Computed values

[DFT-r2SCAN] tetragonal Ag3Al4Ba2Sn (P-4m2), V(Ba) (q = 0) center, 30-atom supercell: avg. 1NN radial relaxation around the defect (+ outward, − inward) = -0.058 Å, largest displacement magnitude among host-lattice atoms = 0.176 Å
[DFT-r2SCAN] tetragonal AgIn12Mg3 (P4/mmm), V(In) (q = 0) center (site 3 of 5), 32-atom supercell: avg. 1NN radial relaxation around the defect (+ outward, − inward) = -0.081 Å, largest displacement magnitude among host-lattice atoms = 0.214 Å
[DFT-r2SCAN] tetragonal InMgPd14 (P4/mmm), V(Pd) (q = 0) center (site 1 of 5), 32-atom supercell: avg. 1NN radial relaxation around the defect (+ outward, − inward) = -0.038 Å, largest displacement magnitude among host-lattice atoms = 0.049 Å
[DFT-r2SCAN] RbVN2 (Fd-3m), neutral N vacancy, 32-atom cell: avg. 1NN radial relaxation around the defect (+ outward, − inward) = -0.093 Å, largest displacement magnitude among host-lattice atoms = 0.166 Å
[DFT-r2SCAN] trigonal Ag2FeO8RbV2 (P-3), Rb(Ag) (q = 0) center, 42-atom supercell (remark: not the ground state): avg. 1NN radial relaxation around the defect (+ outward, − inward) = 0.240 Å, largest displacement magnitude among host-lattice atoms = 0.281 Å
[DFT-PBEsol] orthorhombic S4SnTi (P222_1), V(Ti) (q = 0) center, 24-atom supercell: avg. 1NN radial relaxation around the defect (+ outward, − inward) = -0.517 Å, largest displacement magnitude among host-lattice atoms = 1.373 Å
[DFT-r2SCAN] tetragonal CdHgS4Zn2 (I-4), V(Hg) (q = 0) center, 32-atom supercell: avg. 1NN radial relaxation around the defect (+ outward, − inward) = -0.020 Å, largest displacement magnitude among host-lattice atoms = 0.090 Å
[DFT-r2SCAN] trigonal Al3MoN6Nb2 (P3m1), V(N) (q = 0) center (next to 1 Mo and 3 Nb), 48-atom supercell: avg. 1NN radial relaxation around the defect (+ outward, − inward) = -0.187 Å